At the HSE06 with spin-orbit coupling where it matters, averaged at 300 K, over all directions level, ZnBe<sub>3</sub>Se<sub>4</sub> in #156 shows a mean hole mass in HSE06 of 0.58 mₑ.

At the r²SCAN level, MgTiRuPt in #216 shows a density of 10.36 g/cm³, an energy above competing phases of 105 meV/atom, a cohesive energy of 5.36 eV/atom and a states at Fermi level of 0.07 per eV per atom.

According to r²SCAN, Rb<sub>4</sub>Hf<sub>2</sub>B<sub>7</sub>N<sub>7</sub>F<sub>12</sub> in #143 has a volume of 15.4 Å³/atom.

According to HSE, ordered Ga<sub>0.2</sub>Al<sub>0.8</sub>As<sub>0.5</sub>P<sub>0.5</sub> in #115 has a calculated least direct gap of 1.84 eV, a density of 3.39 g/cm³ and an energy above competing phases of 8 meV/atom.